First-principles data

HfTiS₄ (space group Imma, No. 74) | PET-OMAD-S (machine-learned potential) (remark: doubtful: the cell and its end members may not have kept one structure) | mixing energy relative to TiS₂ and HfS₂ in the Fd-3m structure 14.19 meV per atom